Compound, Case, Theory, Remark, "Cl 2p3/2 core-level binding energy (CLBE, from the surface's pre-adsorption vacuum level, aligned to one measured peak) [eV]"
GaAs(110) surface with every topmost Ga capped by one OH and every topmost As by one H, "Cl atom (in Cl3Ti; bonded to Ti; accepting an H bond from O; one of 3 alike) of the adsorbed product of the step O-H* + TiCl4 → O-TiCl3* + HCl, surface concentration Γ = 0.74 nm⁻²", HSE06 ΔSCF on r²SCAN+rVV10 geometries, "its lab check passed, but had no case like this; the surface is metastable, as it has a lower form; the product may have lower forms", 204.30